First-principles data

Within HISS, Li on Zn's site in InGaZnO4 (space group P2/m) (with its cations ordered, net spin 2 μB at charge +1 and 1 μB at charge 0) (remark: from an extrapolated curve; such barriers missed their lab check, and real ones can be far lower) is found to have a classical electron capture barrier at charge +1 from the configuration coordinate diagram of 0.63 eV, an E_b (Marcus), electron capture, q = +1 of 0.79 eV, a classical hole capture barrier at charge 0 from the configuration coordinate diagram of 0.05 eV and an E_b (Marcus), hole capture, q = 0 of 0.06 eV.
Within rev-vdW-DF2//r2SCAN+rVV10, the etch step (*O)3Si(OCH3) + H2O(g) → (*O)2Si(OCH3)(OH) + *OH (H2O breaking the Si-O back bond) on SiO2(101) surface in the α-cristobalite phase with a silanol number of 4.9 OH/nm² (single silanols) (A_cell = 1.63 nm²) (remark: not checked against measurements) is found to have an energy of adsorption before reaction (negative = favourable) of -0.67 eV, a product energy relative to the separated reactants of 0.68 eV and a net energy change from non-interacting reactants to product at the preferred site among those tested of -0.09 eV.